First-principles data

* MgNiGe (Pnma): r²SCAN ρλ product along the least favorable axis 22.6 ×10⁻¹⁶ Ω m²
* Ti₃Ni₂Pd₂As₄ (Pm): r²SCAN ρλ product along the least favorable axis 114 ×10⁻¹⁶ Ω m²